DFT results

optB88-vdW predicts that TaGa2Co in F222 (remark: doubtful: it includes the strain energy of another functional's geometry) has an energy of mixing from TaCo3 and TaGa3 in the I4/mmm structure of 86.61 meV/atom.
PBEsol gives Ta2Ga5Co in C222 (remark: doubtful: it relaxed to a cell whose proportions differ from the given one's by over 8%) an energy of mixing from TaCo3 and TaGa3 in the I4/mmm structure of 63.77 meV/atom, a Poisson's ratio (Hill average) of 0.294, a longitudinal speed of sound in a polycrystal of 4.856 km/s, a transverse speed of sound in a polycrystal of 2.622 km/s and an elastic Debye temperature of 354.8 K.